Simulation summary

With RPBE, we obtain for Cr substituting for Rh at the Σ3 (111)[1-10] symmetric tilt grain boundary in RhAl with the CsCl structure (one solute atom per 0.61 nm²) (remark: not checked against measurements) an E_seg,min (from a substitutional site in bulk RhAl, negative if bound) of -0.35 eV.